DFT results

Ti2NiB3 (Cmcm) (ion: Ni, by: vacancy, directions: 1) was studied in r2SCAN (on a learned potential's structures, which DFT didn't relax again where its forces were small, with any size correction from that potential's own relaxations), where its activation energy for nickel migration by the vacancy mechanism along the most favourable path equals 1.21 eV.